DFT results

With GGA-PBEsol, we obtain for BaB6 (space group Pm-3m) a longitudinal acoustic velocity (polycrystalline average) of 8.654 km/s, a transverse sound velocity vt of the polycrystalline aggregate of 5.519 km/s and a θD from elastic constants of 814.5 K. In the lab, BaB6 (Pm-3m) shows a Debye temperature of 824 K.

With r²SCAN, we obtain for L12-ordered AgCu3 (on the lattice of PdCu3) a longitudinal acoustic velocity (polycrystalline average) of 5.042 km/s, a transverse sound velocity vt of the polycrystalline aggregate of 2.379 km/s and a θD from elastic constants of 344.5 K.

With SevenNet-0 (machine-learned potential), we obtain for cubic Cu7Pb (space group Fm-3m, no. 225) a longitudinal acoustic velocity (polycrystalline average) of 3.810 km/s, a transverse sound velocity vt of the polycrystalline aggregate of 1.668 km/s and a θD from elastic constants of 232.6 K.

Calculations on BaSnO3 (space group Pm-3m) (at 12 GPa) with PET-OMat-S (machine-learned potential) yield a longitudinal acoustic velocity (polycrystalline average) of 6.691 km/s, a transverse sound velocity vt of the polycrystalline aggregate of 3.800 km/s and a θD from elastic constants of 526.5 K. When BaSnO3 (cubic, Pm-3m) is measured, the longitudinal speed of sound is 6150 m/s (single crystal, 298 K, flux-grown). When BaSnO3 (cubic, Pm-3m) at ambient pressure is measured, the transverse speed of sound is 3814 m/s (ceramic, about 95% dense, ultrasonic pulse-echo) and the Debye temperature is 522 K (ceramic, from elastic constants).

Calculations on cubic Fe2CoSn (space group F-43m, no. 216) with PET-OMat-S (machine-learned potential) yield a longitudinal acoustic velocity (polycrystalline average) of 5.067 km/s, a transverse sound velocity vt of the polycrystalline aggregate of 2.722 km/s and a θD from elastic constants of 381.9 K.

With GGA-PBEsol, we obtain for tetragonal MgLuCu2 (space group P4/mmm, no. 123) a longitudinal acoustic velocity (polycrystalline average) of 4.013 km/s, a transverse sound velocity vt of the polycrystalline aggregate of 2.215 km/s and a θD from elastic constants of 285.8 K.

Calculations on cubic CuSn2 (space group Fm-3m, no. 225) (on the lattice of IrSn2) with HSE yield a longitudinal acoustic velocity (polycrystalline average) of 3.628 km/s, a transverse sound velocity vt of the polycrystalline aggregate of 1.281 km/s and a θD from elastic constants of 156.4 K.

Calculations on Na2LiNiH6 (space group Fm-3m) with PET-OMat-S (machine-learned potential) yield a longitudinal acoustic velocity (polycrystalline average) of 6.161 km/s, a transverse sound velocity vt of the polycrystalline aggregate of 3.780 km/s and a θD from elastic constants of 599.0 K.